DFT results

1. trigonal Hf3Zr2Se6Te4 in P3m1, tin incorporated on the zirconium sublattice (Sn_Zr) (site 1 of 2), 1 of 6 replaced: DFT-r2SCAN density of states within about 0.4 eV of the Fermi energy 0.196 states/eV per atom